DFT results

According to DFT-HSE06, O(N) (site 5 of 5) in GaIn4N5 (#160) (1 of 15 replaced) has a substitution energy of -2.1 eV. According to MACE-MPA-0 (machine-learned potential), Ir(Ag) in chalcopyrite silver aluminum telluride (1 of 10 replaced) has a substitution energy of 2.1 eV.